With transition-state theory on rev-vdW-DF2//r²SCAN+rVV10 (no better than guessing on published processes), we obtain for the initial uptake of bis(ethylcyclopentadienyl)ruthenium after the inhibitor trimethoxy(propyl)silane (100 Pa; a full layer wherever it stays) on amorphous WO3 with 4.1 OH per nm² (a model of tungsten's native oxide) versus methylated amorphous SiO2 (a model of SiOCH), with 2.8 Si-CH3 and 1.4 OH per nm² (precursor at 10 Pa) (remark: this method missed its lab check on sticking probabilities; first steps on ideal surfaces, not a film's selectivity; one patch of a glass that a learned potential made; the slab may have a lower form; this approach missed its lab check on selectivity; uptake on SiOCH may be too high; uptake on oxidised W is rough) a log10(rate on oxidised W / rate on SiOCH) at 250 °C of -12.6 and a log10(rate on oxidised W / rate on SiOCH) at 350 °C of -11.3.